Computed values

## CuNi₃Fe₂(110) (P4/mmm, No. 123), 7.0 Å thick layer
hybrid DFT (HSE06) results
remark: doubtful: it includes the strain energy of another functional's geometry
surface energy: 1.7 J m-2

## Cd₅S₃SeTe(010) (Imm2, No. 44), 8.5 Å thick layer
r2SCAN+D3(BJ)-ATM results
ionisation energy: 5.5 eV

## TaAlPb₂O₆ (R-3, No. 148), Si_Al, substituted fraction x = 1/4
vdW-DF-cx results
remark: doubtful: the moment doesn't fit the electron count, so bands are partly filled on this k-mesh
net spin magnetic moment per cell: 0.776 μ_B
max. atomic spin moment ms: 0.095 μ_B

## GaNi₂La₂(100) (Cmmm, No. 65), 3.9 Å thick layer
optB88-vdW results
remark: doubtful
work function: 2.0 eV

## CuHf₆Te₂, (10-10) surface slab, slab thickness of about 13 Å, indexed in the ordered cell, Hf atoms nearest the surface replaced with Sn
DFT (PBEsol) results
work function: 4.4 eV

## GaCo₂Fe (Fm-3m, No. 225), Zn_Co, 12.5% Zn doping
DFT (PBEsol) results
a-axis length: 5.679 Å
mean distance between the dopant and its 8 nearest neighbours: 2.498 Å
relative change in volume per atom: 2.285 %

## Ta4V3 (P6/mmm), neutral Ta vacancy (15-fold site), 28-atom cell, V-rich
DFT (PBEsol) results
E_form: 4.6 eV

## Pd4AgO8 (C2/m), F substituting for O (site 2 of 3), 1 in 16
r2SCAN+D3(BJ) results
substitutional energy: -1.3 eV

## CsCl₂ (I4/mmm, No. 139), neutral V_Cl (6-fold site), 30-atom supercell, Cl-rich conditions
r2SCAN+D4 results
E_form: 1.1 eV

## Hg₂Ba₄AsP₃ (Cm, No. 8)
DFT (PBEsol) results
calculated electronic band gap: 0.3 eV

## MoTa₃Si₂(110) (Fmm2, No. 42), 4.3 Å thick layer
PET-OMat-S (machine-learned potential) results
surface energy: 2.3 J m-2

## HP-clinoenstatite magnesium metasilicate, Ga_Mg (site 1 of 2), substituted fraction x = 1/12
DFT (r2SCAN) results
substitutional energy: 5.3 eV